First-principles data

Formula  Symmetry  System  Method  Remark  Result  experimental value
C8H12  C2/c  at 4 GPa  HISS  -  computed smallest direct gap 7.997 eV; hole mass (harmonic mean over directions) 3.867 m_e  -
orthorhombic DyRuNi  Imma  -3.6% (100) biaxial strain  BEEF-vdW  -  density of states within about 0.2 eV of the Fermi level 1.856 states/eV per atom; spin polarisation near the Fermi level -58.84 %; largest spin moment on one atom 4.627 μB  -
Sr4Ca2SnGeSe8  C2/m  -  DFT-r2SCAN  -  mean electron effective mass 0.32 m_e  -
tetragonal IrCoNi2Al4  I4mm  -  DFT-r2SCAN  -  formation energy -0.70 eV/atom  -
Sc4CoAu2Ga  R-3m  -  PET-OMat-S (machine-learned potential)  -  volume 18.6 Å³/atom  -
Hf2Ni2Au  P4/mbm  -2% biaxial strain in the (100) plane  DFT-r2SCAN  -  volume 15.5 Å³/atom  -
orthorhombic Al4ZrGeS10  Amm2  -  DFT (LDA)  doubtful  mean electron effective mass 0.75 m_e  -
cubic CaCu4Sb12  Im-3  -  PET-OMat-S (machine-learned potential)  -  formation energy -0.02 eV/atom  -
rhombohedral LiLa2FeO6  R-3  uniaxially strained by +0.75% along [0001]  mBJ  not the ground state  net magnetic moment 0.30 μB/atom  -
orthorhombic Ti3Co2Cu2Al  Pmm2  -  PET-OMat-S (machine-learned potential)  -  bulk modulus 131 GPa  -
monoclinic AlNi  C2/m  +1.5% (001) biaxial strain  MS-B86bl  -  computed band gap 0.00 eV  unstrained AlNi (CsCl structure, Pm-3m): band gap 0 eV (metallic, no gap)
tetragonal ordered NbW0.25Mo0.75  I4/mmm  I4/mmm site ordering, fraction of unlike pairs = 50%  DFT-r2SCAN  -  density of states within about 0.4 eV of the Fermi level 0.683 states/eV per atom; energy relative to the P4/mmm order 0.773 meV/atom  -